DFT results

cubic Mn<sub>3</sub>Zn<sub>2</sub>O<sub>8</sub> (P4<sub>3</sub>32, no. 212); r²SCAN+U; volumetric mass density 5.13 g/cc; signed distance to the hull of all other phases (positive above) 16 meV/atom; vs expt.: Mn3Zn2O8 (ordered spinel): density = 5.06 g/cm³ (X-ray density)
orthorhombic RuSr<sub>3</sub>O<sub>5</sub> (Pnma, no. 62); r2SCAN; volumetric mass density 5.25 g/cc; signed distance to the hull of all other phases (positive above) 120 meV/atom; energy of cohesion 5.25 eV per atom
D019 Ni<sub>3</sub>Zr (P6<sub>3</sub>/mmc, no. 194); BEEF-vdW; volumetric mass density 8.28 g/cc; DOS at E<sub>F</sub> 0.38 per eV per atom; vs expt.: density = 8.3 g/cm³
Zn3NiS5 (Pmn21); r²SCAN+rVV10; volumetric mass density 4.26 g/cc; signed distance to the hull of all other phases (positive above) 61 meV/atom; energy of cohesion 3.56 eV per atom; DOS at E<sub>F</sub> 0.10 per eV per atom
orthorhombic AuLa (Pnma, no. 62), spin-unpolarized; r2SCAN; volumetric mass density 10.10 g/cc; energy of cohesion 4.57 eV per atom; DOS at E<sub>F</sub> 0.717 per eV per atom
monoclinic Au<sub>5</sub>AgSe<sub>3</sub> (C2/c, no. 15); r²SCAN+rVV10; volumetric mass density 11.58 g/cc; signed distance to the hull of all other phases (positive above) 57 meV/atom; energy of cohesion 3.40 eV per atom; DOS at E<sub>F</sub> 0.05 per eV per atom
tetragonal V<sub>3</sub>Ge<sub>2</sub> (P4/mbm, no. 127), spin-unpolarized; r2SCAN; volumetric mass density 7.09 g/cc; energy of cohesion 4.62 eV per atom; DOS at E<sub>F</sub> 0.829 per eV per atom
orthorhombic TaGa<sub>2</sub>Ca<sub>2</sub>N<sub>5</sub> (Cmc2<sub>1</sub>, no. 36), spin-unpolarized; r2SCAN; volumetric mass density 5.55 g/cc; energy of cohesion 5.24 eV per atom
PmTaBr8 (P21/c); r²SCAN+rVV10; volumetric mass density 5.08 g/cc
monoclinic Ru<sub>3</sub>MnSi<sub>4</sub> (P2<sub>1</sub>, no. 4); r2SCAN; volumetric mass density 7.59 g/cc; signed distance to the hull of all other phases (positive above) 23 meV/atom; energy of cohesion 5.67 eV per atom; DOS at E<sub>F</sub> 0.19 per eV per atom
BeCN2 (Cc); r2SCAN; volumetric mass density 2.85 g/cc; signed distance to the hull of all other phases (positive above) 204 meV/atom; energy of cohesion 5.64 eV per atom
monoclinic NiSe<sub>4</sub> (C2/c, no. 15); r²SCAN+rVV10; volumetric mass density 5.67 g/cc; signed distance to the hull of all other phases (positive above) 84 meV/atom; energy of cohesion 3.27 eV per atom; DOS at E<sub>F</sub> 0.32 per eV per atom
orthorhombic Pt<sub>3</sub>GeSe<sub>5</sub> (Pnma, no. 62); r²SCAN+rVV10; volumetric mass density 9.71 g/cc; signed distance to the hull of all other phases (positive above) 32 meV/atom; energy of cohesion 4.46 eV per atom; DOS at E<sub>F</sub> 0.12 per eV per atom
Ag2CoGe2Te5 (P-3); r²SCAN+rVV10; volumetric mass density 7.02 g/cc; signed distance to the hull of all other phases (positive above) 97 meV/atom; energy of cohesion 3.21 eV per atom; DOS at E<sub>F</sub> 0.33 per eV per atom
Cs2BaSi4 (P213), no spin; r2SCAN; volumetric mass density 3.42 g/cc; energy of cohesion 3.41 eV per atom
triclinic In<sub>3</sub>BiTe<sub>6</sub> (P-1, no. 2); r²SCAN+rVV10; volumetric mass density 6.05 g/cc; signed distance to the hull of all other phases (positive above) 13 meV/atom; energy of cohesion 2.92 eV per atom